Formula, Symmetry, Case, Method, Remark, Result
α-alumina, R-3c, "Pt_Al defect, spin state with total moment 1 μB for defect charge +2 and 0 μB for defect charge +1", r2SCAN meta-GGA, one charge would lose its carrier to a band, total mass-weighted distortion ΔQ (+2/+1) 0.73 amu^½ Å; largest single-atom relaxation between charge states +2 and +1 0.07 angstrom
α-cristobalite SiO2(101) with a single-silanol density of 4.9 nm⁻², -, "band of the bend of CH bonded to two C and O (mixed with the umbrella of CH3 bonded to C; 2 modes per cell) at the reacting site after the step O-SiMe3* + AlMe2(OiPr) → O-AlMe(OiPr)* + SiMe4 (earlier: SiMe3(NMe2) binds at O-H and loses NMe2 as HNMe2), in-plane cell area of 1.6 nm²", GGA-PBEsol, "not checked against measurements; the product may have lower forms; rough, from few k-points", "integrated IR absorption intensity per cell, summed over both in-plane polarisations 10 km/mol"
a-In–Ga–Zn–O with cation ratio In:Ga:Zn = 5:1:6, -, "Ga atom (bonded to 4 O; 3.85 Å from the defect) at interstitial H (charge -1; as H on metal; nearest metals In at 1.9 Å, In at 2.1 Å, Zn at 2.7 Å, Zn at 2.9 Å and In at 3.1 Å)", r2SCAN meta-GGA, "not checked against measurements; a learned potential made the glass; usually not the lowest form at this charge; without the cell's charged background, about 0.2 eV higher per unit of positive charge; with the core hole its sign may differ", initial-state ΔBE(Ga 1s) vs. the Ga mean in the defect-free film -0.10 eV; initial-state Ga 1s core-level binding energy shift relative to the same atom in the defect-free structure 0.04 eV
amorphous gallium zinc oxide with an atomic Ga:Zn ratio of 5:1, -, "Zn atom (bonded to 4 O; 2.82 Å from the defect) at interstitial H (charge -1; as H on metal; nearest metals Zn at 1.7 Å, Ga at 1.7 Å, Zn at 2.8 Å, Ga at 3.1 Å and Ga at 3.1 Å)", r2SCAN meta-GGA, "not checked against measurements; a learned potential made the glass; usually not the lowest form at this charge; without the cell's charged background, about 0.2 eV higher per unit of positive charge; with the core hole its sign may differ", initial-state ΔBE(Zn 1s) vs. the Zn mean in the defect-free film -0.20 eV; initial-state Zn 1s core-level binding energy shift relative to the same atom in the defect-free structure -0.07 eV
diffusion of N along the (10-12)[1-210] symmetric tilt GB in hcp Ru, -, -, r2SCAN meta-GGA, this method missed its lab check, energy difference between substitutional N and the most stable state of N there 1.27 eV; energy penalty for interstitial occupancy by N relative to its most stable state there 0.00 eV
the reaction CH3NC(CH3)O* → CH3CNCH3* + O* on Cu(111), -, -, RPBE//rev-vdW-DF2, not checked against measurements, reaction energy with each species adsorbed separately 1.57 eV
wurtzite AlN, P63mc, "Co on Al's site, net spin 5 μB at charge +1 and 4 μB at charge 0", HSE06 hybrid DFT, "such barriers missed their lab check, and real ones can be far lower", "classical thermal barrier for hole capture from the 1D configuration-coordinate model, starting charge state 0 0.00 eV; hole capture barrier from Marcus theory (initial charge state 0) 0.00 eV"
"Ge(100)-(2×1)-Cl with Cl–Ge–Ge–Cl dimers, after uptake of 3.1 O per nm²", -, "removal of one surface atom as GeCl(g), surface area of 1.28 nm² per cell", rev-vdW-DF2//r²SCAN+rVV10, "not checked against measurements; a rebuilt layer, which a real surface needn't reach; an upper bound", "ΔE_removal at the most favorable site found, with any ligands drawn from the surface 3.55 eV"